DFT results

We ran HSE06 hybrid DFT on zirconium digermanide (ZrGe2) (P6222, hexagonal) (remark: doubtful: it includes the strain energy of another functional's geometry) and found that its heat of formation is -0.6 eV atom⁻¹. We ran DFT-LDA on CuSnSb (F-43m, cubic) and found that its heat of formation is 0.1 eV atom⁻¹. We ran r2SCAN meta-GGA on Fr2KI3 (P-3m1) (P3m1 order with 33% unlike pairs) and found that its heat of formation is -1.8 eV atom⁻¹. We ran HSE06 hybrid DFT on WSn4S8Se2 (P3m1, trigonal) (remark: doubtful: it includes the strain energy of another functional's geometry) and found that its heat of formation is -0.3 eV atom⁻¹.